Simulation summary

HSE run on Ba4Zn2In (R-3m), (10-11) surface, 4.9 Å film finished: electronic density of states near the Fermi level (within about 0.2 eV) = 1.042 states/eV per atom
r2SCAN+D4 run on monoclinic Ga4O8Si (C2/m, no. 12), (110)-oriented surface, thickness t = 8.5 Å finished: conduction band minimum below the vacuum level = 4.81 eV
SOGGA run on rhombohedral AlLu3O6 (R-3, no. 148), neutral lutetium self-interstitial, 40-atom supercell, elemental reference states (remark: doubtful: it includes the strain energy of another functional's geometry) finished: ΔEf = 4.85 eV
r2SCAN+SOC run on orthorhombic AsB8N3P4 (Pmm2, no. 25), neutral vacancy on the boron sublattice (site 2 of 6), 64-atom supercell, elemental reference states finished: ΔEf = 2.32 eV
GGA-PBEsol run on ZrGeO4 (I41/a) finished: lattice parameter a = 4.867 Å, cell length c = 10.54 Å [lab value: a = 4.87, c = 10.57 Å (scheelite type)]
AM05 run on pyrite-type CdO2, substitutional nitrogen on the oxygen site, 1/16 substitution finished: total spin magnetic moment of the cell = 1 Bohr magnetons, largest atomic spin magnetic moment = 0.329 Bohr magnetons
rVV10 run on orthorhombic In2SSe (Pmn21, no. 31), isolated sheet, 3 monolayers finished: ionization energy = 5.80 eV
r²SCAN run on tetragonal MgMnPd14 (P4/mmm, no. 123) finished: electronic density of states near the Fermi level (within about 0.4 eV) = 1.041 states/eV per atom, electron spin polarization in an energy window around EF = -14.36 %, largest atomic spin magnetic moment = 4.279 Bohr magnetons
HISS run on Ir2Rh (Immm) finished: electronic density of states near the Fermi level (within about 0.4 eV) = 0.646 states/eV per atom
GGA-PBEsol run on FeCoAl2, (110) film, about 8 Å thick, with Ni for the outermost Co finished: vacuum work function = 4.85 eV
PET-OMAD-S (machine-learned potential) run on tetragonal AlMgRh2 (P4/mmm, no. 123), (110)-oriented surface, thickness t = 10.6 Å finished: surface energy γ = 1.96 J m⁻²
r²SCAN run on trigonal AsI6MnTl (P312, no. 149), neutral arsenic self-interstitial, supercell size: 27 atoms finished: displacement d_max of the most displaced host atom = 1.706 Å
r²SCAN run on tetragonal ClOPu (P4/nmm, no. 129), (100)-oriented surface, thickness t = 5.9 Å finished: calculated band-gap energy = 0.25 eV
r2SCAN+rVV10 run on trigonal Mo6Nb2Ti (P-31m, no. 162) finished: calculated band-gap energy = 0.00 eV
HSE run on tetragonal Ba4F10Sn (I4/m, no. 87) finished: calculated smallest direct gap = 6.178 eV
PET-MAD-S 1.6+D3(BJ) (machine-learned potential) run on AgAlO2 (Pna21), Nb substituting for Al, 1 in 8 finished: substitutional energy = 2.57 eV
HSE12 run on Y2Fe3Al (R-3m), neutral Y vacancy, 24-atom cell (remark: doubtful) finished: total spin magnetic moment of the cell = 29.42 Bohr magnetons
HSE run on ZrOsAs (P-62m) finished: calculated band-gap energy = 0.00 eV [lab value: band gap 0 eV (C22 (Fe2P type), a metal, no gap)]
SOGGA run on monoclinic Au6CaZn6 (C2/m, no. 12), substitutional silver on the zinc site (site 2 of 2), 1/12 substitution finished: electronic density of states near the Fermi level (within about 0.4 eV) = 0.298 states/eV per atom
BEEF-vdW run on tetragonal Pd5ScSi (P4/mmm, no. 123), substitutional nickel on the silicon site, 1/4 substitution finished: electronic density of states near the Fermi level (within about 0.4 eV) = 0.516 states/eV per atom, electron spin polarization in an energy window around EF = -14.93 %, total spin magnetic moment of the cell = 0.845 Bohr magnetons, largest atomic spin magnetic moment = 0.599 Bohr magnetons
HSE run on orthorhombic GaPdSc (Pnma, no. 62), (001)-oriented surface, thickness t = 15.0 Å finished: electronic density of states near the Fermi level (within about 0.2 eV) = 0.524 states/eV per atom
r²SCAN run on cubic AgAuMgTi (F-43m, no. 216), substitutional copper on the silver site, 1/8 substitution finished: lattice parameter a = 6.476 Å, ⟨d⟩ from the doped site to its 8 NNs = 2.741 Å, ΔV/V (per-atom volumes) = -0.978 %
r²SCAN run on BaPdP (P63/mmc), (11-20) surface, 10.4 Å film finished: vacuum work function = 3.11 eV
LDA run on cubic AsU (Fm-3m, no. 225), neutral vacancy on the arsenic sublattice, supercell size: 32 atoms finished: electronic density of states near the Fermi level (within about 0.4 eV) = 3.139 states/eV per atom, electron spin polarization in an energy window around EF = 67.99 %, total spin magnetic moment of the cell = 34.3 Bohr magnetons, largest atomic spin magnetic moment = 1.934 Bohr magnetons